Ga1 In3 S3 Se1 [Pm]
functional: HISS+SOC
remark: doubtful
effective mass of electrons: 0.47 m₀

HgCd5S3Se3 [P3m1]
functional: r2SCAN
effective mass of electrons: 0.10 m₀

O4 Pb2 Si1 [I4/mmm]
functional: LDA (VWN)
effective mass of electrons: 0.32 m₀

Ca1 O6 Pb2 Sr1 [Pmc21]
functional: r2SCAN+rVV10
effective mass of electrons: 0.50 m₀

Al1 Ca1 N1 O1 [Pmc21]
functional: MVS
effective mass of electrons: 0.40 m₀

PbSn4O9 [C2]
functional: r2SCAN+rVV10
effective mass of electrons: 1.40 m₀

GaIBr [C2/m]
functional: LDA
effective mass of electrons: 0.26 m₀

Al1 In3 S6 [Cm]
functional: mBJ
effective mass of electrons: 0.44 m₀